| Formula | Space group | System | Functional | Remark | Work function Φ [eV] |
|---|---|---|---|---|---|
| (101)-oriented W3Cr2 surface | P4/mmm | film thickness 11.9 Å | HSE06 | - | 4.33 |
| (010)-oriented CuZn3Ga surface | Cmcm | film thickness 17.2 Å | LDA | - | 4.00 |
| (001)-oriented Sc4In2O surface | I4/mmm | film thickness 22.6 Å | HSE06 | doubtful | 3.50 |
| (100)-oriented SrZn2InGa surface | Imm2 | film thickness 8.7 Å | r2SCAN+D4 | doubtful: the cell isn't fully relaxed | 3.68 |
| (010)-oriented PtPd5GeSi2 surface | Amm2 | film thickness 16.7 Å | PBEsol | - | 4.77 |
| (11-20)-oriented CoPt3Ni3 surface | R3m | film thickness 5.3 Å | r2SCAN | - | 4.85 |
| (010)-oriented V3Cu surface | Cmmm | film thickness 7.8 Å | vdW-DF-C09 | - | 4.25 |
| LaTaGe | P4/nmm | (100) surface, 6.1 Å film | r2SCAN+SOC | - | 3.35 |
| (110)-oriented VNi2Ga surface | P4/mmm | film thickness 7.4 Å | vdW-DF-cx | - | 4.66 |
| InSb2Se | R3m | nanosheet, 3L | r2SCAN+D3(BJ) | doubtful | 5.39 |
| (11-20)-oriented LaAg2Zn surface | R-3m | film thickness 11.4 Å | r2SCAN+D4 | - | 3.59 |
| ZrTi2Sn2Se10 | - | neutral Se vacancy (next to 1 Sn and 2 Ti) in a sheet, 30-atom cell | PBEsol | doubtful | 5.22 |
| (010)-oriented Mn2Rh3Si surface | Cmmm | film thickness 12.6 Å | PBEsol | - | 4.80 |
| (001)-oriented BaSrGe3 surface | Cmcm | film thickness 6.3 Å | r2SCAN+SOC | - | 3.16 |
| BaMgAu2Zn | - | slab cut parallel to the (100) plane, around 9 angstroms thick, outermost gold swapped out for cadmium | WC | - | 2.52 |
| (100)-oriented PtIn5 surface | P2_1/m | film thickness 4.2 Å | r2SCAN+SOC | - | 3.84 |